Computed values

Compound; Symmetry; Theory; Unit cell dimension a [Å]; c lattice constant [Å]
TaHfC2; R-3m; DFT (LDA); 3.175; 15.61